PBE predicts that InGa2Al3N6 in Cm has a volume of 11.8 Å³ per atom.
PBE+D3(BJ) predicts that WMoS3Se in Cm (+1.5% biaxial strain in the (100) plane) has a volume of 18.2 Å³ per atom.